Calculated properties

Crystal	Symmetry	Theory	EFG tensor eigenvalue Vzz for Na [×10²¹ V/m²]	Na quadrupolar asymmetry parameter ηQ	Magnitude of CQ(Na) [MHz]	Highest-frequency Na NQR line [MHz]
C6H12N5NaO5	No. 2	r2SCAN+rVV10	-0.43	0.34	1.09	0.557